First-principles data

## Al3 Ga2 In1 N6 (space group P3m1, #156), ε_[0001] = -3%, uniaxial
mBJ results
CBM effective mass: 0.38 m₀

## O6 Pb1 Sr1 Ti2 (space group P4/mmm, #123)
LDA results
CBM effective mass: 0.61 m₀

## Hf1 O8 Ti3 (space group C222, #21), +2.25% [100] uniaxial strain, lateral dimensions fixed
GFN1-xTB (tight binding) results
remark: doubtful
CBM effective mass: 1.28 m₀

## Al1 Ga5 P6 (space group P3m1, #156), shear strain of +6.75% between the [0001] and [1-100] directions
GLLB-SC results
CBM effective mass: 0.40 m₀

## α-LiH2N
r2SCAN results
CBM effective mass: 0.55 m₀

## Ba1 Ca1 O6 Ti2 (space group Amm2, #38), lattice parameters set to BaSrTi2O6 values
r2SCAN results
CBM effective mass: 0.76 m₀

## Mg4ZrSnSi2N8 (space group P1)
PBE results
CBM effective mass: 0.35 m₀

## sulvanite Cu3TaTe4
LDA results
CBM effective mass: 0.93 m₀

## Mg1 O3 Ti1 (space group P4mm, #99)
PBE results
remark: doubtful
CBM effective mass: 1.01 m₀

## Al2 Ga1 In5 N8 (space group Cm, #8), ε_biax = -3.6% in the (001) plane
LAK results
CBM effective mass: 0.17 m₀

## C3 Si2 Sn1 (space group I-4m2, #119), ε_biax = +2.4% in the (001) plane
revPBE results
CBM effective mass: 0.30 m₀

## Cd1 S1 (space group P3m1, #156), ε_biax = +3% in the (0001) plane
PBEsol results
CBM effective mass: 0.11 m₀
experimental value: unstrained Cd1 S1 (P63mc): electron mass = 0.2 m_e (0 K)

## BaSrZr2O6 (space group Amm2)
PBEsol results
CBM effective mass: 0.53 m₀

## YGaAlN3 (space group Cm)
LDA results
CBM effective mass: 0.65 m₀

## W2MoO9 (space group Cmmm)
PBEsol results
remark: doubtful: the gap is so narrow that the bands may be inverted
CBM effective mass: 0.22 m₀

## Ge1 N8 Si5 (space group Cc, #9), shear strain of +2.25% between the [001] and [010] directions
PBE+D3(BJ) results
CBM effective mass: 0.57 m₀

## BeZnS2 (space group R3m), +3% biaxial strain in the (0001) plane
PBE+U results
CBM effective mass: 0.23 m₀

## Mg4 Pb1 Se1 Te4 (space group R3m, #160)
PBEsol results
CBM effective mass: 0.66 m₀

## Ca1 La2 O6 Ti1 (space group P2_1/c, #14)
PBEsol results
remark: doubtful: the differences between the cells may be largely numerical noise or rounding
CBM effective mass: 1.68 m₀

## C6 Ge1 Si5 (space group P3m1, #156), lattice parameters set to SnSi5C6 values
PBEsol results
CBM effective mass: 0.44 m₀

## Ba1 I2 (space group Pnma, #62)
PBE results
CBM effective mass: 0.58 m₀

## CdMnTe2 (space group P3m1)
LDA results
remark: not the ground state; doubtful: the gap is so narrow that the bands may be inverted
CBM effective mass: 0.99 m₀

## Cs2TeSe2 (space group Cmc21), -0.8% uniaxial strain along [010]
GLLB-SC results
CBM effective mass: 0.50 m₀

## Mo2 S1 Se7 W2 (space group Pm, #6), +4.5% biaxial strain parallel to (001), zero out-of-plane strain
LDA results
CBM effective mass: 0.52 m₀